First-principles data

We ran r2SCAN+rVV10 on tetragonal (P42/nmc) HfO2 with Ba on 3.12% of the cation sites and compensating vacancies on 1.56% of the O sites (clamped to the polar phase's (111) plane at +2% biaxial strain, in its own lowest orientation, one quasi-random Hf31BaO63 cell) (remark: the tetragonal cell is distorted, and is tetragonal only on average) and found that its effective coordination number of Ba is 8.4, its mean bond length of Ba is 2.645 Å, its effective coordination number of Hf is 6.7, its mean bond length of Hf is 2.145 Å, its effective coordination number of O is 3.4 and its mean bond length of O is 2.149 Å.
We ran r2SCAN+rVV10 on antipolar orthorhombic (Pbca) ZrO2 with Ba on 3.12% of the cation sites and compensating vacancies on 1.56% of the O sites (clamped to the polar phase's (001) plane at +1% biaxial strain, in its own lowest orientation, one quasi-random Zr31BaO63 cell) and found that its effective coordination number of Ba is 7.2, its mean bond length of Ba is 2.632 Å, its effective coordination number of Zr is 6.7, its mean bond length of Zr is 2.149 Å, its effective coordination number of O is 3.3 and its mean bond length of O is 2.148 Å.